PBE gives monoclinic Ni3CdGe4O8 (Pm, No. 6) (remark: not the ground state) a lattice constant a of 8.511 Å, a lattice constant b of 3.113 Å, a lattice constant c of 8.667 Å, a density of 5.134 g/cm³, a mean distance to the nearest neighbour of 1.922 Å and a β of the conventional cell of 95.18 °.